According to r2SCAN, CsAl2P5O16 (Pc) has a Vzz at the Cs nucleus of 5.43 ×10²¹ V/m², a cesium electric field gradient (EFG) asymmetry parameter of 0.64, a size of the Cs NMR quadrupolar coupling CQ of 0.450 MHz and a Cs NQR frequency ν_NQR (highest line) of 0.092 MHz. At the r2SCAN level, Sn2Pd9Ba3 (Immm) shows a Vzz at the Sn nucleus of 12.6 ×10²¹ V/m² and a tin electric field gradient (EFG) asymmetry parameter of 0.68.